With HSE06@PBE, we obtain for a (11-20)-oriented rhombohedral GeTe surface (8.3 Å film) an electron affinity χ of 3.8 eV. When GeTe (R3m) is measured, the electron affinity is 4.2 eV (2e+20 carriers per cm³, from Al-Al2O3-GeTe junction, tunnelling).

With GGA-PBEsol, we obtain for a (11-20)-oriented Ti2SeS surface (P-6m2, #187) (11.5 Å film) a DOS within ~0.2 eV of EF of 0.788 states/eV per atom.

With r²SCAN, we obtain for a neutral H interstitial in Si (I41/amd) (under +1% of biaxial strain in the (001) plane, 32-atom cell, from the pure elements) (remark: doubtful: it includes the strain energy of another functional's geometry) a formation enthalpy of 1.6 eV.

With GGA-PBEsol, we obtain for a neutral Si vacancy (site 5 of 5) in GeSi5N8 (Pm) (28-atom cell) a total spin magnetic moment of the cell of 1.996 Bohr magnetons and a highest spin magnetic moment among all atomic sites of 0.643 Bohr magnetons.

Calculations on a (11-20)-oriented CoFe surface (P-6m2, #187) (8.7 Å film) with r²SCAN yield a work function Φ of 4.1 eV.

Calculations on the (001) face of white tin (Sn) (6.3 Å film) with r2SCAN+rVV10 (remark: doubtful: it includes the strain energy of another functional's geometry) yield a γ_surf of 0.5 J/m^2. Experiment gives Sn (I41/amd) a mean surface energy of 0.685 J/m² (at the melting point).

With LDA, we obtain for a (010)-oriented ZrTiSi4 surface (Amm2, #38) (7.2 Å film) a work function Φ of 4.6 eV.

With LDA, we obtain for the (110) surface of LiAg2Ge (Fm-3m) (4.5 Å film) a work function Φ of 4.2 eV.